Computed values

Compound  Case  Method  Remark  Initial-state oxygen 1s core-electron binding energy minus its mean value in the film without defects [eV]  ΔEB(O 1s, initial state) with respect to the same site in the defect-free cell [eV]
amorphous InGaZnO4 (cooled at 3 K/ps)  O atom (bonded to 1 In, 1 Ga and 1 Zn; to 2 In, 1 Ga and 1 Zn without the defect; 3.89 Å from the defect) at an O vacancy holding one H (charge +1; as H on metal; the missing O was bonded to 2 In, 1 Ga and 1 Zn; nearest metals Ga at 1.6 Å, Zn at 2.0 Å, In at 2.2 Å, In at 2.6 Å and Zn at 3.3 Å)  r2SCAN  not checked against measurements; a learned potential made the glass; without the cell's charged background, about 0.2 eV higher per unit of positive charge; with the core hole its sign may differ  -0.18  -0.38